First-principles data

## Sr$_5$InGe$_2$ (No. 69), Vac$_\text{In}^{×}$, 32-atom supercell, elemental reference states
HSE06 hybrid DFT results
remark: doubtful: it includes the strain energy of another functional's geometry
energy of formation: 0.99 eV

## ordered Sr$_{0.5}$Ca$_{0.5}$Bi$_3$ (No. 123)
LAK results
remark: doubtful
DOS within ~0.4 eV of E$_F$: 0.521 states/eV per atom

## LaZn$_2$Al$_2$ (No. 139), Hg$_\text{Al}$, sublattice concentration 1/10
r2SCAN+SOC results
DOS within ~0.4 eV of E$_F$: 0.331 states/eV per atom

## Sc$_6$In$_2$N (No. 225), Vac$_\text{N}^{×}$, 36-atom supercell, elemental reference states
MACE-MPA-0 (machine-learned potential) results
energy of formation: 4.53 eV

## Cs2AgNbSe4 (Fddd), Sn substituting for Nb, 1 in 4
DFT (PBEsol) results
energy of substitution: 2.71 eV

## Cu$_6$Zn$_5$Ge (No. 10)
r2SCAN+SOC results
DOS within ~0.4 eV of E$_F$: 0.239 states/eV per atom

## Sc2SbSe (Pnma), (100) surface, 16.9 Å film
optPBE-vdW results
calculated E$_g$: 0.00 eV

## SrLaCuTe3 (P21/m)
DFT (PBEsol) results
bulk elastic modulus: 37 GPa

## MnNiSe$_2$ (No. 164), (10$\bar{1}$0) surface, 9.4 Å thin film
r2SCAN meta-GGA results
E$_{surf}$: 0.53 J/m2

## ordered InTe$_{0.5}$Se$_{0.5}$ (No. 8), freestanding sheet, 4L
r2SCAN+D4 results
calculated E$_g$: 1.09 eV

## HgZnSeTe (P1), Ag substituting for Zn (next to 2 Se and 2 Te), 1 in 8
r2SCAN+SOC results
calculated highest occupied to lowest unoccupied eigenvalue gap: 0.000 eV

## CsKZn2As2 (P-3m1), (11-20) surface, 10.5 Å film
HSE12 results
calculated lowest direct bandgap: 1.795 eV